Calculated properties

Crystal, Space group, Case, Method, Remark, Result
CdAt2, R-3m, "2D slab, 4 monolayers", DFT-LDA, -, cleaving energy 0.13 J/m^2
Nb2Pd9Zn, P4/mmm, "neutral Pd vacancy (VPd) (site 2 of 4), 24-atom simulation cell, with respect to the elemental phases", HSE06 hybrid DFT, doubtful: it includes the strain energy of another functional's geometry, defect formation enthalpy ΔH_f 2.55 eV
Sc2Bi2Sb2Te9, -, "neutral Te vacancy (site 3 of 9) in a sheet, 30-atom cell", DFT-LDA, doubtful, ionization energy 4.89 eV
(100) copper germanium sulfide surface, Imm2, 3.7 Å thin film, r2SCAN meta-GGA, -, surface energy 0.37 J/m^2
MgScNiCu, F-43m, "Zr substituting for Sc, 1 in 8", SG4, -, energy of substitution 0.03 eV
ordered Mo0.5W0.5Co2Ni, Cmmm, -, r2SCAN meta-GGA, -, computed band gap 0.00 eV
(10-11) Co2Sb3 surface, R-3c, 10.5 Å thin film, DFT-LDA, doubtful: it includes the strain energy of another functional's geometry, surface energy 1.39 J/m^2
Mn2SSe2, R-3m, "2D slab, layer count 1", HSE06 hybrid DFT, -, D(E) averaged from about 0.2 eV below to about 0.2 eV above E_F 0.240 states/eV per atom; near-E_F spin polarization 100 %; largest local magnetic moment (spin contribution) 4.237 μ_B
MgTi5N6, C2/m, "Bi dopant on a Ti site (BiTi) (site 1 of 3), 1/15 substitution", PET-OMAD-S (machine-learned potential), -, energy of substitution 8.92 eV
Pd2AuAgSn4, P2/m, "neutral Sn vacancy (VSn) (next to 2 Ag, 1 Au and 3 Pd), supercell size: 32 atoms", HSE06 hybrid DFT, -, D(E) averaged from about 0.4 eV below to about 0.4 eV above E_F 0.337 states/eV per atom
TiAuZn2, F-43m, "(110) surface, 8.8 Å film", r2SCAN meta-GGA, -, surface energy 1.32 J/m^2
CdHg2STe2, Imm2, "Au dopant on a Hg site (AuHg) (next to 4 Te), 1/10 substitution", HSE06 hybrid DFT, -, computed occupied-unoccupied gap 0.000 eV
NbRh, P4/mmm, "Mo dopant on a Rh site (MoRh), 1/16 substitution", PET-OMat-S (machine-learned potential), -, energy of substitution 1.62 eV
AgBrCl, Cm, "2D slab, 3 monolayers", r2SCAN+D3(BJ), doubtful, workfunction 6.53 eV
Pt2Au13, P-1, "neutral Au vacancy (site 6 of 7), 30-atom cell, Au-rich", optPBE-vdW, doubtful: it includes the strain energy of another functional's geometry, defect formation enthalpy ΔH_f 0.38 eV
(101) Y5RhPd4 surface, P4/mmm, 13.5 Å thin film, DFT (PBEsol), -, D(E) averaged from about 0.2 eV below to about 0.2 eV above E_F 0.564 states/eV per atom
Ni2AuIn, P4/mmm, "neutral Ni vacancy (VNi), 32-atom simulation cell, with respect to the elemental phases", r2SCAN+rVV10, -, defect formation enthalpy ΔH_f 0.41 eV
YAg6Al4, P-6m2, "Au dopant on an Ag site (AuAg) (11-fold site), 1/18 substitution", rev-vdW-DF2, -, D(E) averaged from about 0.4 eV below to about 0.4 eV above E_F 0.339 states/eV per atom
ordered InAs0.5Sb0.5, P4/nmm, "Si dopant on an As site (SiAs), 1/8 substitution", HSE06 hybrid DFT, -, D(E) averaged from about 0.4 eV below to about 0.4 eV above E_F 0.321 states/eV per atom
(110) Li4UO5 surface, I4/m, 4.7 Å thin film, r2SCAN+SOC, -, ionization energy 5.12 eV
Nb3Mo13, Pm-3m, "neutral Nb vacancy (VNb), 32-atom cell, Mo-rich growth conditions", DFT (PBEsol), -, defect formation enthalpy ΔH_f 3.68 eV
CoNiCu2, P-6m2, -, EAM (force field), -, lowest ω_opt(Γ) (< 0 if imaginary) 81.44 cm⁻¹
MnPt7Si2, I4/mmm, "(100) surface, 5.9 Å film", HSE12s, not the ground state, workfunction 5.12 eV
TiSn2PtSe8, P2/m, "neutral Se vacancy (VSe) (next to 2 Sn and 1 Ti), supercell size: 24 atoms", r2SCAN+rVV10, -, mean radial shift ⟨Δr⟩ of the defect's first neighbours (negative if inward) 0.076 Å; maximum displacement of a host atom from its unrelaxed position 0.347 Å